At the r²SCAN+SOC level, VMoAlGe₃ (space group Cm) shows a volume per atom of 14.8 Å³ per atom.

According to rVV10, C12H12S4 (space group P21/c) (at 1 GPa) (remark: doubtful: the cell isn't fully relaxed) has a lowest optical-branch frequency at the BZ center (negative for an imaginary mode) of 20.92 cm⁻¹.